* Cu(111) (clean surface), ordered monolayer of the amine C4H11N (R-NH2 → RNH2*, R = butyl), molecular coverage 5.21 nm⁻², 2 per periodic cell: rev-vdW-DF2 (remark: this kind of calculation missed its lab check; such tilts were far too large; not every molecule is bonded to the surface) mean tilt of the tails from the surface normal 9.5 degrees
* α-Al2O3(0001) (hydroxylated, 15.3 μ-OH/nm²), ordered monolayer of the silanetriol C12H12O3Si (O-H* + R-Si(OH)3 → O-Si(OH)2R* + H2O, R = biphenyl-4-yl), molecular coverage 3.41 nm⁻², 2 per periodic cell: rev-vdW-DF2 (remark: this kind of calculation missed its lab check; such tilts were far too large; the silanes aren't cross-linked) mean tilt of the tails from the surface normal 35.5 degrees